HSE06 gives rhombohedral InAl₄PAs₄ in R3m a calculated lowest direct bandgap of 1.901 eV.
PET-MAD-S 1.6 (machine-learned potential) gives Sc2HfCu2 in P-3m1 a bulk elastic modulus of 84 GPa.